O vacancy near the interface of monoclinic ZrO₂ with its (001) face on amorphous SiO₂, 0.8 Å into monoclinic ZrO₂ from interface 2, site bonded to 2 Zr / HSE06 hybrid DFT (remark: one site in one model; one charge is only metastable; a lower electronic state wasn't relaxed; this method missed its lab check) / transition level above valence band of monoclinic ZrO2 (-1/-2) 5.58 eV / transition level below conduction band of monoclinic ZrO2 (-1/-2) -0.37 eV / transition level above valence band of amorphous SiO2 (-1/-2) 6.21 eV / transition level below conduction band of amorphous SiO2 (-1/-2) 1.27 eV